Computed values

* cyclo[CCHCHCHCCHCHCH]_ad → CHCHCCHCHCHCCH_ad on the (100) surface of Rh: harmonic transition-state theory on rev-vdW-DF2 (remark: this method missed its lab check on barriers) log10 k$_f$(200 °C) in s⁻¹ 6.2, log10 k$_f$(300 °C) in s⁻¹ 7.5, log10 k$_f$(400 °C) in s⁻¹ 8.4, log10 k$_r$ (s⁻¹) for the reverse reaction at 300 °C -4.1
* reaction PtF6* → PtF5* + F* on Si-terminated PtSi(011) (axes b < a < c) precovered with 5.1 F per nm², 1.58 nm² cell: harmonic transition-state theory on optB88-vdW//rev-vdW-DF2 (remark: the same calculation in rev-vdW-DF2 missed its lab check on clean surfaces' barriers; the surface itself rearranges; an adsorbed state may be short-lived; the barrier may be too high, as the path starts above the reactants' lowest state; the layer rearranges into a higher form than its reference, and a lower one may exist; a lower path, on which other bonds change too, may exist; may be too fast, as any rise to the separated fragments isn't counted; further bonds break past the saddle) log10 k$_f$(200 °C) in s⁻¹ 9.2, log10 k$_f$(300 °C) in s⁻¹ 9.9, log10 k$_f$(400 °C) in s⁻¹ 10.4
* elementary step CH$_3$CH$_2$I* → CH$_3$CHI* + H* on CH$_2$CHCH$_2$-covered Ir(111) with 2.9 preadsorbed CH$_2$CHCH$_2$ per nm², 1.03 nm² cell: harmonic transition-state theory on r²SCAN+rVV10//rev-vdW-DF2 (remark: the same calculation in rev-vdW-DF2 missed its lab check on clean surfaces' barriers; the layer rearranges into a higher form than its reference, and a lower one may exist) log10 k$_f$(200 °C) in s⁻¹ 2.7, log10 k$_f$(300 °C) in s⁻¹ 4.3, log10 k$_f$(400 °C) in s⁻¹ 5.5, log10 k$_b$ (s⁻¹ per site, unit coverages) at 300 °C 2.2
* reaction Ru(acac)2(CO)$_2$* → Ru(acac)(CO)$_2$* + acac* on Ru(0001) precovered with 15.7 Zn per nm², 1.59 nm² cell, acac: acetylacetonate: harmonic transition-state theory on rev-vdW-DF2 (remark: this method missed its lab check on clean surfaces' barriers; DFT didn't follow the whole path; may be too fast, as any rise to the separated fragments isn't counted) log10 k$_f$(200 °C) in s⁻¹ 2.0, log10 k$_f$(300 °C) in s⁻¹ 3.9, log10 k$_f$(400 °C) in s⁻¹ 5.2, reactive sticking coefficient at 300 °C (log10) -10.8
* reaction SiCl4* → SiCl3* + Cl* on Si-terminated tetragonal MoSi2(112) precovered with 3.6 (Cp) per nm², 1.65 nm² cell: harmonic transition-state theory on rev-vdW-DF2 (remark: this method missed its lab check on clean surfaces' barriers; the barrier may be too high, as the path starts above the reactants' lowest state; the layer rearranges into a higher form than its reference, and a lower one may exist; the search may have missed a lower arrangement of the layer; the saddle is mainly another motion than the bond's breaking; may be too fast, as any rise to the separated fragments isn't counted) log10 k$_f$(200 °C) in s⁻¹ -17.1, log10 k$_f$(300 °C) in s⁻¹ -12.1, log10 k$_f$(400 °C) in s⁻¹ -8.5, log10 of the reactive sticking probability at 300 °C, assuming no blocking by the layer -24.9
* reaction Ru(Cp)* → Ru(cyclo[CCHCHCHCH])* + H* on Al/Ru-terminated RuAl(110): harmonic transition-state theory on optB88-vdW//rev-vdW-DF2 (remark: the same calculation in rev-vdW-DF2 missed its lab check on barriers) log10 k$_f$(200 °C) in s⁻¹ 1.8, log10 k$_f$(300 °C) in s⁻¹ 3.6, log10 k$_f$(400 °C) in s⁻¹ 4.9
* the reaction cyclo[C(CH3)(SiI)CHCHCHCH]* → (MeCp)* + SiI* on Sc/Si-terminated ScSi(010) (axes c < a < b): harmonic transition-state theory on optB88-vdW//rev-vdW-DF2 (remark: the same calculation in rev-vdW-DF2 missed its lab check on barriers; the path may rise further; the barrier may be far too high, as the path may not begin at the reactant's lowest pose; only an estimate, as no saddle converged; further bonds break past the saddle) log10 k$_f$(200 °C) in s⁻¹ 4.3, log10 k$_f$(300 °C) in s⁻¹ 5.8, log10 k$_f$(400 °C) in s⁻¹ 6.9, log10 k$_b$ (s⁻¹ per site, unit coverages) at 300 °C -21.2
* elementary step OOH* + * → OH* + O* on Pt(111): harmonic transition-state theory on optB88-vdW//rev-vdW-DF2 (remark: the same calculation in rev-vdW-DF2 missed its lab check on barriers; no saddle was found on the path) log10 k$_f$(200 °C) in s⁻¹ 12.9, log10 k$_f$(300 °C) in s⁻¹ 13.0, log10 k$_f$(400 °C) in s⁻¹ 13.1, log10 k$_b$ (s⁻¹ per site, unit coverages) at 300 °C -2.1